Q: What does HSE06 give for AuAg$_3$ (space group Cmcm, #63)?
A: The density of states within about 0.2 eV of the Fermi level is 0.248 states/eV per atom.

Task: estimate the r²SCAN result for a (11-20) slab of Mg$_2$B (space group P-3m1, #164) (slab thickness = 7.8 Å) (remark: doubtful).
Answer: density of states within about 0.2 eV of the Fermi level 0.336 states/eV per atom

Q: What does r2SCAN+rVV10 give for a 2D sheet of Ta$_2$MoS$_5$Se (space group Cm, #8) (N = 2 layers)?
A: The density of states within about 0.2 eV of the Fermi level is 0.584 states/eV per atom.

Q: What does r²SCAN give for the (10-10) surface of Mg3NiIn3Ge2 (space group P-62m) (12.5 Å film)?
A: The density of states within about 0.2 eV of the Fermi level is 0.309 states/eV per atom.